First-principles data

| compound | symmetry | case | theory | result |
|---|---|---|---|---|
| rhombohedral Cu4Al | R-3m | shear strain of +5.4% between the [0001] and [11-20] directions | PBEsol | mean nearest-neighbour (NN) spacing 2.474 angstrom; shortest Cu–neighbor distance in the first coordination shell 2.459 angstrom; longest Cu bond length in the first coordination shell 2.629 angstrom |
| orthorhombic Mo2Co3Al | Cmmm | constrained to the Ti2Co3Al lattice | r2SCAN | mean nearest-neighbour (NN) spacing 2.457 angstrom; average Mo-site bond length (8 nearest neighbors) 2.611 angstrom |
| monoclinic Tl5Br4I | C2/m | (001)-plane biaxial strain: +3%, cell clamped out of plane | r2SCAN | mean nearest-neighbour (NN) spacing 3.371 angstrom; shortest Tl–neighbor distance in the first coordination shell 3.338 angstrom; longest Tl bond length in the first coordination shell 3.583 angstrom |
| NiPtCo6 | P4/nmm | on the lattice of NiPtCu6 | r2SCAN | mean nearest-neighbour (NN) spacing 2.521 angstrom; average Co-site bond length (12 nearest neighbors) 2.561 angstrom |